With r2SCAN+D4, we obtain for a neutral Ga vacancy (next to 1 Ga and 3 S) in InGa3Se3S (P3m1, trigonal) (biaxially strained by +2% in the (0001) plane (ordered-cell indices), supercell of 32 atoms, chemical potentials of the pure elements) (remark: doubtful: it includes the strain energy of another functional's geometry) a defect formation enthalpy ΔHf of 3.01 eV.
Calculations on a neutral Al vacancy in RuAl2 (P4/mmm) (24-atom cell, Ru-rich) with DFT-PBEsol yield a defect formation enthalpy ΔHf of 2.37 eV.
With PBE+D3(BJ), we obtain for a neutral S vacancy (site 1 of 2) in NbS2Cl2 (C2/m, monoclinic) (vs. pure elements, 30 atoms/cell) a defect formation enthalpy ΔHf of 0.83 eV.
With DFT (LDA), we obtain for a neutral S antisite on the Al site in GaAlS3 (R3c, rhombohedral) (vs. pure elements, 40 atoms/cell) (remark: doubtful: it includes the strain energy of another functional's geometry) a defect formation enthalpy ΔHf of 4.78 eV.
With DFT (LDA), we obtain for a neutral Nb interstitial in NbPt2Si3 (Pmc21) (24-atom cell, from the pure elements) (remark: doubtful) a defect formation enthalpy ΔHf of 2.70 eV.
Calculations on a neutral Se antisite on the S site (site 2 of 2) in NbSSe (Pm, monoclinic) (vs. pure elements, 36 atoms/cell) with PET-MAD-S 1.6 (machine-learned potential) (remark: doubtful: it includes the strain energy of another functional's geometry) yield a defect formation enthalpy ΔHf of 0.43 eV.
With PET-MAD-S 1.6 (machine-learned potential), we obtain for a neutral P-on-Mo antisite in MoP (P3m1) (36-atom cell, P-rich) a defect formation enthalpy ΔHf of 1.75 eV.
With PBE+D3(BJ), we obtain for a neutral Se vacancy (next to 3 Ta) in TaMoSe4 (P-6m2, hexagonal) (vs. pure elements, 24 atoms/cell) a defect formation enthalpy ΔHf of 2.92 eV.
With MACE-MPA-0 (machine-learned potential), we obtain for a neutral In antisite on the Ga site in InGaO3 (R-3, rhombohedral) (vs. pure elements, 40 atoms/cell) a defect formation enthalpy ΔHf of 0.94 eV.
With PET-OMat-S (machine-learned potential), we obtain for a neutral native Si interstitial in HfPdSi (Pnma, orthorhombic) (vs. pure elements, 24 atoms/cell) a defect formation enthalpy ΔHf of 3.89 eV.
With PBE+D3(BJ), we obtain for a neutral Se-on-S antisite (site 2 of 2) in Zn3S2Se (P21) (24-atom cell, from the pure elements) a defect formation enthalpy ΔHf of 0.51 eV.
Calculations on a neutral O interstitial in B6P (R-3m, rhombohedral) (28-atom cell, P-rich growth conditions) with WC (remark: doubtful: it includes the strain energy of another functional's geometry) yield a defect formation enthalpy ΔHf of -0.75 eV.